Simulation summary

Compound	Space group	Functional	Result
Cs2PF6I	R-3m, rhombohedral	r2SCAN	mean Bader charge (Cs) 0.90 e; mean Bader charge (P) 4.00 e; mean Bader charge (I) -0.82 e; mean Bader charge (F) -0.83 e
MgLa2S4	I-42d, tetragonal	r2SCAN	mean Bader charge (La) 1.91 e; mean Bader charge (Mg) 1.71 e; mean Bader charge (S) -1.38 e